formula	space group	theory	E<sub>form</sub> [eV atom⁻¹]
C<sub>2</sub>Ge<sub>2</sub>HfSi<sub>3</sub>	Cmm2	r2SCAN	0.15
N<sub>8</sub>V<sub>7</sub>W	P-3m1	PET-OMat-S (machine-learned potential)	-1.01
Pt<sub>2</sub>SnTaTe<sub>8</sub>	P2/m	r2SCAN+D3(BJ)	-0.27
PdAuSn8	C222	LDA	-0.21